First-principles data

* lanthanum orthoantimonate (LaSbO4) in I41/a: r2SCAN V/N 14.4 A^3/atom